First-principles data

crystal & system & method & remark & activation energy with respect to the adsorbed reactant [eV] \\
\hline
silanol-terminated SiO2(101) in the α-cristobalite structure, αOH = 4.9 OH/nm² (single silanols only) & reaction O-Zr(NEtMe)3* + O3 → O-Zr(NEtMe)2(NMeCHMe-OOOH)* (oxidant's insertion; following O-H* + Zr(NEtMe)4 → O-Zr(NEtMe)3* + HNEtMe; the grafted Zr is bonded to one O and one OH of the surface), 1.63 nm² surface cell & r2SCAN+rVV10 & not checked against measurements; a higher saddle may lie on the way; a spin crossing wasn't calculated; an electron probably moves on adsorption; its electronic state is in doubt; one determinant describes ozone poorly; the surface has already gained unpaired spins & 0.61 \\